LaB4C4 (P-6m2) was studied in DFT-PBEsol, where its cell volume per atom equals 13 Å3/atom.